Simulation summary

[HSE12s] PtRhScY (110) surface in P4mm, No. 99, 9.4 Å thin film (remark: doubtful: it includes the strain energy of another functional's geometry): E_surf = 1.2 J/m^2
[DFT (PBEsol)] LaK3Br6 (11-20) surface in R-3, No. 148, 12.4 Å thin film: E_surf = 0.2 J/m^2